Computed values

With r²SCAN+D4, we obtain for beta-cristobalite SiO2 (space group I-42d, no. 122) (remark: doubtful: it includes the strain energy of another functional's geometry) an energy relative to the rutile structure of -87.03 meV/atom.